First-principles data

Q: What does TDDFT on the F centre (PBE0, in an embedded cluster) give for KMgCl3 (Pnma)?
A: The mean F-center absorption energy (TDDFT) is 3.46 eV, the lowest F-center absorption energy (TDDFT) is 2.842 eV and the F-band splitting from TDDFT is 0.97 eV.

Q: What does TDDFT on the F centre (PBE0, in an embedded cluster) give for Li₂BrCl (P4/mmm)?
A: The mean F-center absorption energy (TDDFT) is 3.35 eV, the lowest F-center absorption energy (TDDFT) is 3.30 eV and the F-band splitting from TDDFT is 0.08 eV.

Q: What does TDDFT on the F centre (PBE0, in an embedded cluster) give for Ca₄TeS₃ (I4/mmm)?
A: The mean F-center absorption energy (TDDFT) is 2.73 eV, the lowest F-center absorption energy (TDDFT) is 2.66 eV and the F-band splitting from TDDFT is 0.10 eV.